Computed values

r2SCAN gives the (10-14) surface of Ba3(BO3)2 (space group R-3c) a surface energy of 0.55 J/m^2. diffusion Monte Carlo on cohesion (with LDA's fixed nodes, against r²SCAN) gives rhombohedral LiAlC2O6 (space group R-3, #148) a change in cohesive energy on going from DFT to diffusion QMC of -0.04 eV per atom.